MgPd2Ga in P4/mmm by GGA-PBEsol → min. optical phonon freq. at Γ (imag. as negative) 116.3 cm^-1